Calculated properties

Compound  Symmetry  Case  Theory  Remark  Result  lab value
Hf2N2S  P-3m1  +2.25% uniaxial strain along [0001], other dimensions held  GLLB-SC  -  theoretical smallest valence-to-conduction band gap at the same k-point 3.130 eV  -
GaAlAsSb  R3m  (0001) biaxial strain, ε = -3%  optB88-vdW  -  strain energy 18.65 meV/atom; avg. in-plane stress (+ = tension) -3.826 GPa  -
Ti6Mn3Al2Tl  Cmmm  -  DFT-PBEsol  -  elastic-constant Debye temperature TD 424.9 K  -
Sc4S7O  Cm  -  DFT-PBEsol  -  static relative permittivity 16.3  -
BaTa2O6 (barium metatantalate)  P-31m  (0001) biaxial strain, ε = +0.8%  DFT (r2SCAN)  -  a-axis lattice constant 5.404 Å; unit-cell edge length c 5.626 Å; ρ 6.947 g/cm3; average nearest-neighbor distance 2.079 Å; minimum first-shell distance around Ta 1.998 Å; maximum distance from Ta to its first-shell neighbors 1.998 Å  unstrained BaTa2O6 (hexagonal, P6/mmm): density = 7.65 g/cm³ (experimental density)
Sc4InB2S  P-6m2  -  PET-MAD-S 1.6 (machine-learned potential)  -  incompressibility 71 GPa  -
MgHg3Se4  I-42m  -  PET-MAD-S 1.6+D3(BJ) (machine-learned potential)  without LO-TO splitting  highest optical phonon frequency at Γ 283 cm^-1  -
monoclinic H2CdO2  -  under biaxial strain of +3% in the (001) plane, other dimensions fixed  DFT-PBEsol  -  strain energy 7.264 meV/atom; avg. in-plane stress (+ = tension) 3.597 GPa  -
ScGeSbS4  R3m  -  rVV10  -  formation enthalpy -0.95 eV/atom  -
TaMo2  Cmcm  -  EAM (force field)  -  lowest zone-centre optic mode frequency (negative when imaginary) 94.96 cm^-1  -
Al5N2Sb2P  Cm  -  DFT (r2SCAN)  -  formation enthalpy -0.52 eV/atom  -
Bi2CrAlO6  R3  -  DFT-PBEsol  -  lowest zone-centre optic mode frequency (negative when imaginary) 83.29 cm^-1  -
Y2TeSe  R3m  -0.75% uniaxial strain along [11-20]  HSE12s  -  theoretical band gap 0.00 eV  -
Li9NTe3  Pm-3m  -  DFT-PBEsol  -  average electron effective mass 0.31 mₑ  -
MgCd3Te4  P3m1  -  DD-RSH-CAM+SOC  -  theoretical band gap 1.92 eV  -
ZnGePAs  Cc  -  DFT-PBEsol  doubtful  average electron effective mass 0.06 mₑ  -
V3Pd6Zn2Cd  Cmmm  -  hybrid DFT (HSE06)  -  atomic volume 14.4 Å^3/atom  -
FeInF6  R-3  -  r2SCAN+rVV10  not the ground state  average electron effective mass 4.50 mₑ  -
CoPdAgIn  Pmmm  -  hybrid DFT (HSE06)  -  density of states within about 0.2 eV of the Fermi energy 0.298 states/eV per atom; spin polarization near the Fermi level -1.30 %; largest local spin magnetic moment μ_spin 2.049 μB  -
TiV2WN4  P3m1  -  DFT-PBEsol  -  theoretical band gap 0.00 eV  -
YSH  P63/mmc  +2% biaxial strain in the (11-20) plane  hybrid DFT (HSE06)  -  atomic volume 15.5 Å^3/atom  -
AuAl3P4  P3m1  -  PET-OMat-S (machine-learned potential)  -  elastic stiffness c44 20.93 GPa; ν (Hill average) 0.333; isotropic aggregate VP 5.541 km s⁻¹; polycrystalline transverse sound velocity 2.771 km s⁻¹; elastic-constant Debye temperature TD 334.8 K  -
Nb3W2  I4/mmm  -  DFT-PBEsol  -  lowest zone-centre optic mode frequency (negative when imaginary) 86.73 cm^-1  -
Cs2SF4Cl2  I4/m  -  HSE03  -  theoretical smallest valence-to-conduction band gap at the same k-point 2.919 eV  -